Computed values

Q: What does DD-RSH-CAM give for the strontium zinc fluoride SrZn<sub>2</sub>F<sub>6</sub> (No. 162) (+2% axial strain in the [1-100] direction)?
A: The calculated E<sub>g</sub> (direct) is 11.88 eV.

Q: What does DFT-LDA give for 3R-CuAlO<sub>2</sub>?
A: The calculated E<sub>g</sub> (direct) is 2.547 eV.

Task: estimate the HSE06 hybrid DFT result for the scandium indium aluminum nitride Sc<sub>2</sub>InAlN<sub>4</sub> (No. 99) (+2.25% equibiaxial strain in (001), other strain components zero).
Answer: calculated E<sub>g</sub> (direct) 1.528 eV, strain-induced change in total energy 15.10 meV/atom and average of the two in-plane principal stresses (tension taken as positive) 9.544 GPa

Q: What does GLLB-SC give for ordered Mg<sub>0.75</sub>Hg<sub>0.25</sub>S (No. 65) ([100]–[010] shear strain: +5.4%)?
A: The calculated E<sub>g</sub> (direct) is 1.092 eV.

Task: estimate the HSE06 hybrid DFT result for SrGeS2 (Pm).
Answer: calculated E<sub>g</sub> (direct) 1.377 eV

Q: What does HSE06 hybrid DFT give for Rb<sub>2</sub>PoI<sub>6</sub> (No. 87)?
A: The calculated E<sub>g</sub> (direct) is 2.628 eV.

Task: estimate the r²SCAN+rVV10 result for beta-Ga<sub>2</sub>Se<sub>3</sub> (+1.6% biaxial strain parallel to (001)).
Answer: calculated E<sub>g</sub> (direct) 1.572 eV
Experimentally, unstrained Ga2Se3 (β, Cc) has a band gap of 1.98 eV (300 K, electrical).

Task: estimate the DFT (PBEsol) result for Al<sub>6</sub>As<sub>5</sub>Sb (No. 156).
Answer: calculated E<sub>g</sub> (direct) 0.722 eV